When monoclinic Cs2Mg2Zn6As3P3 (C2, no. 5) (C2 ordering, 67% unlike pairs) is calculated with DFT-r2SCAN, the atomic volume is 23.2 A^3/atom.

We ran TPSS on Mg3OSe2 (Immm) and found that its photon energy at which the absorption coefficient reaches 10 μm⁻¹ is 3.675 eV, its reflectance at 589 nm is 20.01 %, its RI at 589 nm is 2.618, its imaginary refractive index (589 nm) is 0.041, its RI at 193 nm is 2.631 and its imaginary refractive index (193 nm) is 2.200.